Calculated properties

orthorhombic Dy3S2Cl5 in Pnma; r2SCAN+rVV10; B_0: 60 GPa